Computed values

V₂WRu₃ (P4/mmm, no. 123)
functional: r2SCAN
average net Bader charge per V atom: 1.13 e
average net Bader charge per W atom: 0.59 e
average net Bader charge per Ru atom: -0.95 e

Sr₂PdAu₃Sn₄ (P4̄m2, no. 115)
functional: r2SCAN
per-atom electron population of the occupied Pd(4d) states: 9.4
palladium 4d band centre (filled states only, Fermi level at zero): -2.99 eV
per-atom electron population of the occupied Au(5d) states: 9.7
gold 5d band centre (filled states only, Fermi level at zero): -5.11 eV
per-atom electron population of the occupied Sn(5s) states: 1.6
tin 5s band centre (filled states only, Fermi level at zero): -7.44 eV